At the r²SCAN+rVV10 level, rhombohedral IrLa2Te [R3m] shows a La 5d PDOS per atom integrated over occupied states of 2.0, a mean energy of the filled lanthanum 5d states measured from the Fermi level of -2.71 eV, a La 4f PDOS per atom integrated over occupied states of 0.2, a mean energy of the filled lanthanum 4f states measured from the Fermi level of -2.17 eV, an Ir 5d PDOS per atom integrated over occupied states of 8.1 and a mean energy of the filled iridium 5d states measured from the Fermi level of -2.41 eV.
At the r²SCAN+rVV10 level, triclinic C7H9NO2 [P-1] shows a C45 of -2.7 GPa, a C46 of -1.2 GPa and a C56 of -0.7 GPa.
According to r²SCAN, YHfTiIr2 [I-4m2] has an interband imaginary permittivity ε″ at 3 eV of 14 and an interband imaginary permittivity ε″ at 5 eV of 12.
At the r²SCAN+U level, trigonal UInLiCl6 [P-31c] shows a shortest Li–Cl distance of 2.60 Å, a shortest U–Cl distance of 2.64 Å and a shortest In–Cl distance of 3.18 Å.
According to r²SCAN, monoclinic PtPd2Sb4 [C2/m] has a plasma frequency ωp of 4.83 eV, an rms band velocity at the Fermi level of 7.49 ×10⁵ m/s, a ρλ of 16.8 ×10⁻¹⁶ Ω m², a lowest plasma frequency ωp of 3.57 eV, a largest principal plasma frequency of 6.00 eV and a resistivity × MFP along the best axis of 11.6 ×10⁻¹⁶ Ω m².
According to r²SCAN, trigonal Rb3YB2O6 [P-3m1] has an energy above the convex hull of 0.0 meV atom⁻¹, an E_coh per atom of 5.64 eV per atom and a D_calc of 3.99 g cm⁻³.
According to r²SCAN, monoclinic NiCu2GeS4 [C2] has an electron effective mass of 2.50 m_e.
According to r²SCAN+rVV10, trigonal Ag2SrSe2 [P-3m1] has an energy offset between the first and second valence bands of 0.00 eV.
According to r²SCAN, rhombohedral InSc2N [R-3m] has a shortest Sc–N distance of 2.24 Å and a shortest Sc–In distance of 3.13 Å.
At the r²SCAN level, orthorhombic NiMnAs [Pnma] shows a mean Mn Bader volume of 11.4 Å3, a mean Ni Bader volume of 12.0 Å3 and a mean As Bader volume of 18.1 Å3.
According to r²SCAN+rVV10, tetragonal TlCsPo2 [I4/mcm] has a Vzz(Cs) of 7.07 ×10²¹ V/m², a (Vxx − Vyy)/Vzz at the Cs site of 0.00, a magnitude of the Cs quadrupole coupling constant of 0.586 MHz, a Cs NQR frequency ν_NQR (highest line) of 0.126 MHz, a Vzz(Tl) of -4.26 ×10²¹ V/m² and a (Vxx − Vyy)/Vzz at the Tl site of 0.00.
According to r²SCAN+U, monoclinic KFeS2O9 [P21/m] has an electron effective mass of 20.00 m_e.
According to r²SCAN, monoclinic CdPb2TeO6 [C2/c] has a mean net atomic charge of Pb from Bader analysis of 1.42 e, a mean net atomic charge of Cd from Bader analysis of 1.39 e, a mean net atomic charge of Te from Bader analysis of 3.39 e and a mean net atomic charge of O from Bader analysis of -1.27 e.
According to r²SCAN, tetragonal Mo3Nb [P4/mmm] has a Nb 4d PDOS per atom integrated over occupied states of 4.2, a mean energy of the filled niobium 4d states measured from the Fermi level of -2.49 eV, a Mo 4d PDOS per atom integrated over occupied states of 5.2 and a mean energy of the filled molybdenum 4d states measured from the Fermi level of -2.54 eV.
According to r²SCAN, Y5Rh6In [Immm] has a bulk elastic modulus of 123 GPa.
According to r²SCAN, tetragonal CuTiGe2 [P4/nmm] (remark: metallic, and in good metals electrons carry most of the heat) has a B/G ratio of 1.66, a compressional wave velocity of 5.64 km s⁻¹, a transverse speed of sound of 3.26 km s⁻¹, an average sound velocity of 3.62 km s⁻¹, a characteristic Debye temperature Θ of 438 K and a minimum lattice thermal conductivity κ_min of 1.1 W/m·K.